Simulation summary

- (100)-oriented tetragonal Nb4N3 surface, Nb4N3-terminated, with Nb4N3 beneath: r2SCAN surface energy 1.76 J/m²
- (01-15)-oriented GdCuO2 surface in R-3m, rhombohedral, terminated by a half layer of GdO2, with Cu beneath: r2SCAN surface energy 1.11 J/m²
- (10-11)-oriented Hf5Si3 surface in P63/mcm, hexagonal, terminated by a half layer of Hf, with Si beneath: r2SCAN surface energy 2.20 J/m²
- YBO2Se in Cmc21, (110) surface, ending in Se over Y: r2SCAN surface energy 0.43 J/m²
- CuZrF6 in P-1, (010) surface, ending in F over 2 F: r2SCAN surface energy 0.23 J/m²
- MnGa3 in P42/mnm, (100) surface, ending in half a plane of Ga over Mn: r2SCAN surface energy 1.11 J/m²
- (10-14)-oriented BaAl2O(BO3)2 surface in R32, rhombohedral, AlO-terminated, with O beneath: r2SCAN surface energy 0.83 J/m²
- (011)-oriented K3AsS4 surface in Pnma, orthorhombic, terminated by a half layer of S, with S beneath: r2SCAN+rVV10 surface energy 0.37 J/m²
- (01-12)-oriented Mn3C2 surface in R-3c, rhombohedral, Mn-terminated, with C beneath: r2SCAN surface energy 1.75 J/m²
- BaAu2SnS4 in C2221, (001) surface, ending in half a plane of Ba over S: r2SCAN+rVV10 surface energy 0.52 J/m²
- (110)-oriented cubic double perovskite Ba2MgWO6 surface, terminated by 2 O, with Ba2MgWO2 beneath: r2SCAN surface energy 1.17 J/m²
- (301)-oriented Pd8Ge surface in I4/mmm, tetragonal, Pd8Ge-terminated, with Pd8Ge beneath: r2SCAN surface energy 1.38 J/m²
- (101)-oriented ZrTi2Al4 surface in I4/mmm, tetragonal, terminated by 2 Al, with Ti beneath: r2SCAN surface energy 1.80 J/m²
- Nb6MoMn in I4/mmm, (101) surface, ending in half a plane of Mn over Nb: r2SCAN surface energy 2.48 J/m²
- (010)-oriented Zr(SeO3)2 surface in P21/c, monoclinic, O-terminated, with O beneath: r2SCAN surface energy 0.36 J/m²
- (1-10)-oriented AgP15 surface in P-1, triclinic, AgP3-terminated, with 2 P beneath: r2SCAN+rVV10 surface energy 0.24 J/m²
- Zr5C3As2 in R-3m, (01-12) surface, ending in As over Zr, Zr, C and ZrC: r2SCAN surface energy 1.50 J/m²
- (101)-oriented Cd2OS surface in I-42d, tetragonal, terminated by a half layer of Cd, with S beneath: r2SCAN surface energy 0.67 J/m²
- (001)-oriented PbZrO4 surface in I41/a, tetragonal, terminated by 2 O, with PbZr beneath: r2SCAN surface energy 1.00 J/m²
- (100)-oriented CaPtSi surface in P213, cubic, Si-terminated, with Ca beneath: r2SCAN surface energy 1.37 J/m²
- RhZn5 in Immm, (001) surface, ending in 2 Zn over RhZn: r2SCAN surface energy 1.30 J/m²
- La5V3O7S6 in Pmmn, (011) surface, ending in LaOS over O: r2SCAN surface energy 0.86 J/m²
- (111)-oriented Y6In2N surface in Fm-3m, cubic, Y3In-terminated, with N beneath: r2SCAN surface energy 0.98 J/m²
- ScRhAu2 in P4/mmm, (111) surface, ending in ScRhAu2 over ScRhAu2: r2SCAN surface energy 1.40 J/m²
- tetragonal SrHfO3 in I4/mcm, (100) surface, ending in O over SrHfO: r2SCAN surface energy 1.39 J/m²
- (100)-oriented Fe11Si surface in Cmmm, orthorhombic, Fe11Si-terminated, with Fe11Si beneath: r2SCAN surface energy 2.46 J/m²
- (10-10)-oriented Pr3NbO4Cl6 surface in P63/m, hexagonal, Cl-terminated, with Cl beneath: r2SCAN surface energy 0.31 J/m²
- (110)-oriented MnFeGa surface in I4mm, tetragonal, MnFeGa-terminated, with MnFeGa beneath: r2SCAN surface energy 1.46 J/m²
- Ni2SnP in Pnma, (100) surface, ending in Sn over Ni: r2SCAN surface energy 0.97 J/m²
- (110)-oriented Mn3AuN surface in Pm-3m, cubic, terminated by a half layer of Mn, with MnAuN beneath: r2SCAN surface energy 1.94 J/m²
- (001)-oriented CuNbO3 surface in C2/m, monoclinic, terminated by a half layer of Cu, with O beneath: r2SCAN surface energy 0.73 J/m²
- (001)-oriented PSe surface in P21/c, monoclinic, P-terminated, with Se beneath: r2SCAN+rVV10 surface energy 0.14 J/m²